HfZrTiS6 (space group No. 8)
functional: rVV10
remark: doubtful: the cell and its end members may not have kept one structure
ΔH_mix relative to HfZr2S6 (C2/m) and HfTi2S6 (C2/m): 8.192 meV atom⁻¹